At the PET-OMAD-S (machine-learned potential) level, Ti3ZnB4 (No. 47) shows a formation energy per atom of -0.9 eV/atom.

At the LDA level, Ru4AlGe3 (Im-3m) shows a bulk modulus B_0 of 250 GPa.

According to HSE, Ag3Zn2Al (No. 65) has a lowest q = 0 optical phonon frequency ν_opt (minus sign if imaginary) of 36.45 1/cm.

According to HSE, AgCuAsO4 (No. 82) (remark: doubtful: it relaxed to a cell whose proportions differ from the given one's by over 8%) has a mean atomic volume of 14 Å³/atom.

According to r²SCAN, Ag4Ge2S4TeSe (Cm) has a highest Γ-point phonon frequency of the simulation cell of 404.1 1/cm and a ΔH_mix relative to Ag2GeS2Se (Cmc21) and Ag2GeS2Te (Cmc21) of 3.196 meV/atom.

According to GGA-PBEsol, La3CAs (No. 221) has a bulk modulus B_0 of 68 GPa.

At the LDA level, ordered Mg1.25Cd0.75C (No. 215) (remark: doubtful: it includes the strain energy of another functional's geometry) shows a ΔH_mix relative to Mg2C (Fm-3m) and Cd2C (Fm-3m) of -51.06 meV/atom.

According to r²SCAN+rVV10, ZrW2S5Se (No. 8) (remark: without LO-TO splitting) has a highest optical phonon frequency at Γ of 429 1/cm.

At the SevenNet-l3i5 (machine-learned potential) level, MgAg2TiS4 (No. 121) shows a bulk modulus B_0 of 54 GPa.

At the r²SCAN+rVV10 level, KYIn2Cl6 (No. 146) (remark: doubtful: it relaxed to a cell whose proportions differ from the given one's by over 8%) shows a mean atomic volume of 31 Å³/atom.

According to GGA-PBEsol, Zn2SiO4 (No. 121) (remark: without LO-TO splitting) has a highest optical phonon frequency at Γ of 894 1/cm.

At the HSE level, InBNP (No. 160) (10 GPa) shows a theoretical energy gap of 1.1 eV.

At the RS-DDH level, BaTiN2 (P4/nmm) shows a theoretical minimum vertical band gap of 1.596 eV.

According to LDA, LaAu2Sn2 (No. 11) (remark: doubtful: it includes the strain energy of another functional's geometry) has a formation energy per atom of -0.7 eV/atom.

According to r²SCAN, Pd2CuSn4 (No. 166) has a mean atomic volume of 21 Å³/atom.

According to GGA-PBEsol, HfPtCuZn (F-43m) has a theoretical energy gap of 0.0 eV.

According to vdW-DF-C09, SnPb2Se3 (No. 164) has a formation energy per atom of -0.6 eV/atom.

At the HISS level, Li2InAlS2Se2 (P1) shows a theoretical minimum vertical band gap of 4.080 eV, a hole conductivity effective mass (directional harmonic mean) of 0.688 m_e, a shear modulus (VRH average) of 20.30 GPa, an isotropic Young's modulus in the Voigt–Reuss–Hill (VRH) scheme of 52.58 GPa, a Poisson's ratio (Voigt–Reuss–Hill average) of 0.295 and a polycrystalline longitudinal sound velocity of 4.491 km s⁻¹.

At the GGA-PBEsol level, Bi2TlO4F (No. 12) shows a formation energy per atom of -1.3 eV/atom.

According to PET-OMat-S+D3(BJ) (machine-learned potential), ordered Cs0.5K0.5MgSb (No. 99) (remark: without LO-TO splitting) has a highest optical phonon frequency at Γ of 263 1/cm.

According to PET-OMat-S (machine-learned potential), CsVTe2 (No. 15) (remark: without LO-TO splitting) has a highest optical phonon frequency at Γ of 270 1/cm.

At the LDA level, Mg4S2SeTe (Cm) (remark: doubtful) shows a hole conductivity effective mass (directional harmonic mean) of 0.427 m_e.

According to EAM (force field), W3Ta (No. 25) (remark: without LO-TO splitting) has a highest optical phonon frequency at Γ of 272 1/cm.

According to SevenNet-l3i5 (machine-learned potential), Ti3Ir2PdAl3 (P-62m) has an elastic constant C44 of 41.94 GPa, a Poisson's ratio (Voigt–Reuss–Hill average) of 0.383, a polycrystalline longitudinal sound velocity of 5.029 km s⁻¹, an isotropic aggregate V_S of 2.192 km s⁻¹ and an elastic-constant Debye temperature T_D of 296.8 K.

According to r²SCAN, CuTi2As3 (No. 115) (keeping the CuHf2As3 lattice) has a theoretical energy gap of 0.0 eV.

According to r²SCAN, rutile-type RuO2 (under uniaxial strain of +1% in the [100] direction) has a near-Fermi-level density of states (DOS, window half-width ≈ 0.2 eV) of 0.509 states/eV per atom, a polarization-averaged intraband plasma energy of 3.440 eV, a direction-averaged ρλ of 13.75 10⁻¹⁶ Ω m², a strain energy E_s of 0.323 meV/atom and a uniaxial stress σ (positive in tension) of 0.998 GPa. When unstrained RuO2 (P42/mnm) is measured, the plasma energy is 5.22 eV (Drude term of Drude-Lorentz fit, bulk).

At the SevenNet-l3i5 (machine-learned potential) level, TaGe (I41md) (on the lattice of TaP) shows a lowest q = 0 optical phonon frequency ν_opt (minus sign if imaginary) of 110.4 1/cm.

At the SCAN level, TiNbAl2 (No. 225) (remark: doubtful: it includes the strain energy of another functional's geometry) shows a formation energy per atom of -0.2 eV/atom.

According to LDA, SnSi2Ge3 (Imm2) has a theoretical minimum vertical band gap of 0.406 eV.

At the GGA-PBEsol level, Zr3In (No. 194) (remark: without LO-TO splitting) shows a highest optical phonon frequency at Γ of 202 1/cm.

According to r²SCAN, CsLiMgO2 (No. 12) (remark: without LO-TO splitting) has a highest optical phonon frequency at Γ of 581 1/cm.

At the r²SCAN level, Na2AgTlBr5Cl (No. 1) shows an average electron effective mass of 0.48 m_e.